| crystal | space group | case | theory | remark | result |
|---|---|---|---|---|---|
| TiAg6Al5 | Cmmm | on the lattice of TiRu6Al5 | optPBE-vdW | - | D(E) averaged from about 0.4 eV below to about 0.4 eV above E_F 0.465 states/eV per atom |
| triclinic Fe2LaO12Sr3Ta2 | P1 | NSP calculation | DFT-HSE06 | - | D(E) averaged from about 0.4 eV below to about 0.4 eV above E_F 0.249 states/eV per atom |
| Ta12SnRh3 | Fm-3 | - | OFR2 | - | D(E) averaged from about 0.4 eV below to about 0.4 eV above E_F 0.893 states/eV per atom |
| hexagonal Hf3NbSe8 | P-6m2 | same cell size and shape as Mo3NbSe8 | rev-vdW-DF2 | - | D(E) averaged from about 0.4 eV below to about 0.4 eV above E_F 0.534 states/eV per atom |
| hexagonal Co6Ge6Ti | P6/mmm | - | DFT-PBEsol | - | D(E) averaged from about 0.4 eV below to about 0.4 eV above E_F 0.783 states/eV per atom |
| orthorhombic RhSn2 | Cmce | +2% [100] uniaxial strain, lateral dimensions fixed | DFT-PBEsol | doubtful: the average over energy may be far from the value at the Fermi level itself, and can even change the other way | D(E) averaged from about 0.4 eV below to about 0.4 eV above E_F 0.382 states/eV per atom |
| Sr3MnN3 | P63/m | spins ferromagnetic | DFT-r2SCAN | - | D(E) averaged from about 0.4 eV below to about 0.4 eV above E_F 0.406 states/eV per atom; spin polarisation in the vicinity of the Fermi level 64.46 %; highest spin moment of any atom 1.382 μ_B |
| MnIr3 | I4/mmm | spins parallel | DFT-r2SCAN | - | D(E) averaged from about 0.4 eV below to about 0.4 eV above E_F 0.923 states/eV per atom; spin polarisation in the vicinity of the Fermi level 19.56 %; highest spin moment of any atom 3.369 μ_B |